Computed values

PBEsol on r2SCAN geometries run on intermetallic IrAl (Pm-3m), Bi substitutional on Ir (remark: not checked against measurements; may not be converged with the cell's size) finished: heat of solution of bismuth (references: bulk Bi and bulk Ir) = 6.11 eV
DFT-r2SCAN run on vanadium nitride VN (P-6m2), Ni substitutional on vanadium (remark: not checked against measurements) finished: heat of solution of nickel (references: bulk Ni and bulk V) = 4.14 eV
DFT-r2SCAN run on intermetallic ScAl (Pm-3m), Mg substitutional on Sc (remark: not checked against measurements) finished: heat of solution of magnesium (references: bulk Mg and bulk Sc) = 0.91 eV
optB86b-vdW on r2SCAN geometries run on tantalum aluminum carbide Ta2AlC (P6_3/mmc), Pd at an interstitial site (remark: not checked against measurements) finished: solution energy of Pd relative to bulk Pd = 0.31 eV
RPBE on r2SCAN geometries run on nickel silicide Ni2Si (Pnma), Ag substitutional on Ni, lowest-energy inequivalent site, rich limits bounded by the elemental phases or spontaneous vacancy formation, competing compounds not considered (remark: not checked against measurements) finished: solution energy of Ag under Ni-rich conditions, relative to bulk Ag = 1.89 eV, solution energy of Ag under Si-rich conditions, relative to bulk Ag = 1.12 eV
DFT-r2SCAN run on Pd interstitial in hydrogenated amorphous silicon carbonitride (a-SiCN:H, 39 at.% H), in charge state +1, E_F = (E_VBM + E_CBM)/2, averaged over the most favourable site per cell (remark: not checked against measurements; the glass is a bond-switching model) finished: solution energy referenced to bulk Pd = 2.61 eV, solution energy relative to an isolated Pd atom = -1.49 eV
DFT-r2SCAN run on titanium carbide TiC (Fm-3m), Rh at an interstitial site (remark: not checked against measurements; it pushes an atom of C off its site) finished: solution energy of Rh relative to bulk Rh = 6.89 eV
DFT-r2SCAN run on molybdenum silicide Mo3Si (Pm-3n), Be at an interstitial site (remark: not checked against measurements) finished: solution energy of Be relative to bulk Be = 4.56 eV
DFT-r2SCAN run on single interstitial Ga atom in a-Ru50Ti50, atom relaxed after insertion at the largest voids, unweighted mean over sites (remark: not checked against measurements; a learned potential made the glass) finished: solution energy referenced to bulk Ga = -0.50 eV, E_sol at the saddle point of the easiest hop, referenced to bulk Ga = 0.71 eV
PBEsol on rescaled r2SCAN geometries run on W (Pm-3n), one chlorine atom captured by a single vacancy, Cl in V_W at the preferred W site, CN = 8 W, vacancy cost included, Cl from Cl2(g) (remark: not checked against measurements) finished: E_sol (no ZPE) = 4.00 eV, heat of solution with the ZPE correction calculated in r2SCAN = 4.03 eV
PBEsol on rescaled r2SCAN geometries run on intermetallic NbAl3 (I4/mmm), P bound to the Al vacancy, minimum-energy V_Al site, P neighbors: 8 Al + 4 Nb, incl. E_f(V_Al), μ_P from P2(g), μ_Al from elemental Al (remark: not checked against measurements) finished: E_sol (no ZPE) = -0.65 eV, heat of solution with the ZPE correction calculated in r2SCAN = -0.63 eV
RPBE on r2SCAN geometries run on an extra Hf atom in amorphous Ti47N33O20, relaxed from the largest voids, mean over sites (remark: not checked against measurements; a learned potential made the glass) finished: solution energy referenced to bulk Hf = -0.24 eV
DFT-r2SCAN run on niobium nitride Nb4N3 (I4/mmm), Ta substitutional on Nb, lowest-energy inequivalent site (remark: not checked against measurements) finished: heat of solution of tantalum (references: bulk Ta and bulk Nb) = 0.06 eV
optB86b-vdW on r2SCAN geometries run on vanadium aluminum carbide V2AlC (P6_3/mmc), Ag at an interstitial site (remark: not checked against measurements) finished: solution energy of Ag relative to bulk Ag = 3.69 eV
DFT-r2SCAN run on Ti3SiC2 (P6_3/mmc), Nb substitutional on Ti, lowest-energy inequivalent site (remark: not checked against measurements) finished: heat of solution of niobium (references: bulk Nb and bulk Ti) = 0.44 eV
DD-PBE0 on r2SCAN geometries run on single interstitial In atom in a-La2Si2O7, in charge state +3, E_F = (E_VBM + E_CBM)/2, averaged over the most favourable site per cell (remark: not checked against measurements; a learned potential made the glass) finished: solution energy relative to an isolated In atom = -1.74 eV